{"formula": "SnSi2Ge3", "sg": "Cmc2_1", "xc": "SevenNet-0 (machine-learned potential)", "bulk modulus B_0 [GPa]": 60}
{"formula": "La3Ga3Ge", "sg": "Imm2", "xc": "SevenNet-0 (machine-learned potential)", "bulk modulus B_0 [GPa]": 57}
{"formula": "AuBi2F12", "sg": "P-1", "xc": "rVV10", "bulk modulus B_0 [GPa]": 34}
{"formula": "KRhSeS", "sg": "C2/m", "xc": "PBEsol", "bulk modulus B_0 [GPa]": 64}
{"formula": "W4PtCuAl10", "sg": "I4/mmm", "xc": "HSE03", "bulk modulus B_0 [GPa]": 170}
{"formula": "SrW2O6", "sg": "C2/m", "xc": "PET-MAD-S 1.6 (machine-learned potential)", "bulk modulus B_0 [GPa]": 112}
{"formula": "Ga2AlTe3", "sg": "C2/m", "xc": "SevenNet-l3i5+D3(BJ) (machine-learned potential)", "bulk modulus B_0 [GPa]": 22}
{"formula": "Mn2Fe5Co", "sg": "I4mm", "xc": "PET-OMat-S (machine-learned potential)", "bulk modulus B_0 [GPa]": 159}
{"formula": "Zn2GeTe4", "sg": "I-42m", "xc": "PET-OMAD-S (machine-learned potential)", "bulk modulus B_0 [GPa]": 30}
{"formula": "Pd3Rh4PtAg4", "sg": "Cm", "xc": "PBEsol", "bulk modulus B_0 [GPa]": 197}
{"formula": "Sc4HfN4", "sg": "I4/m", "xc": "PET-OMat-S (machine-learned potential)", "bulk modulus B_0 [GPa]": 163}
{"formula": "TaTi2Sn2Se10", "sg": "C2/m", "xc": "rVV10", "bulk modulus B_0 [GPa]": 38}
{"formula": "Mg4Rh5Zn", "sg": "P4/mmm", "xc": "PET-OMAD-S (machine-learned potential)", "bulk modulus B_0 [GPa]": 131}
{"formula": "double perovskite La2NiPtO6", "xc": "MACE-MPA-0 (machine-learned potential)", "bulk modulus B_0 [GPa]": 142}
{"formula": "ordered SrCaSi0.5Ge0.5", "sg": "Imma", "xc": "SevenNet-l3i5 (machine-learned potential)", "bulk modulus B_0 [GPa]": 32}
{"formula": "Pb2HgS2I2", "sg": "C2/m", "xc": "PBEsol", "bulk modulus B_0 [GPa]": 22}
{"formula": "ordered Mg2Si0.5Ge0.5O4", "sg": "Pmc2_1", "xc": "SevenNet-0 (machine-learned potential)", "bulk modulus B_0 [GPa]": 112}
{"formula": "ordered CsMg0.5Cd0.5As", "sg": "P-4m2", "xc": "PBEsol", "bulk modulus B_0 [GPa]": 21}
{"formula": "AgTlO2", "sg": "R-3m", "xc": "PBEsol", "bulk modulus B_0 [GPa]": 102}
{"formula": "Sr2Zr3O8", "sg": "C2/m", "xc": "MACE-MPA-0 (machine-learned potential)", "bulk modulus B_0 [GPa]": 98}
{"formula": "ordered BaSr0.5Ca0.5Bi", "sg": "P-4m2", "xc": "PBEsol", "bulk modulus B_0 [GPa]": 25}
{"formula": "Mo2CoNiSi2", "sg": "R3m", "xc": "PET-OMat-S (machine-learned potential)", "bulk modulus B_0 [GPa]": 178}
{"formula": "V4Pd3AuNi16", "sg": "P-43m", "xc": "PET-OMat-S (machine-learned potential)", "bulk modulus B_0 [GPa]": 193}
{"formula": "Zr3Ti3GeSi2", "sg": "P-62m", "xc": "PET-OMAD-S (machine-learned potential)", "bulk modulus B_0 [GPa]": 123}
{"formula": "ordered AlAs0.4Sb0.6", "sg": "Cm", "xc": "PET-OMat-S (machine-learned potential)", "bulk modulus B_0 [GPa]": 55}
{"formula": "AgCu6", "sg": "R-3", "xc": "PBEsol", "bulk modulus B_0 [GPa]": 158}
{"formula": "Hf2ZrNi2Si3", "sg": "C2/m", "xc": "PET-OMat-S (machine-learned potential)", "bulk modulus B_0 [GPa]": 161}
{"formula": "BaPd5Au7", "sg": "Imm2", "xc": "PET-OMat-S (machine-learned potential)", "bulk modulus B_0 [GPa]": 105}
{"formula": "Cs4Rb4Te3Se", "sg": "I4mm", "xc": "r2SCAN", "bulk modulus B_0 [GPa]": 12}
{"formula": "RbNbCl6", "sg": "R-3", "xc": "PET-OMAD-S (machine-learned potential)", "bulk modulus B_0 [GPa]": 9}
{"formula": "Pt7Cu4", "sg": "P-1", "xc": "PET-OMAD-S (machine-learned potential)", "bulk modulus B_0 [GPa]": 218}
{"formula": "WTi2VC4", "sg": "R3m", "xc": "PET-OMAD-S (machine-learned potential)", "bulk modulus B_0 [GPa]": 278}